With HSE06 hybrid DFT, we obtain for a native vanadium interstitial in tetragonal scheelite VBiO4 (space group I41/a) an ε(+2/0) − E_v of 2.24 eV, an E_c − ε(+2/0) of 1.05 eV, an ε(0/-1) − E_v of 2.68 eV and an E_c − ε(0/-1) of 0.61 eV.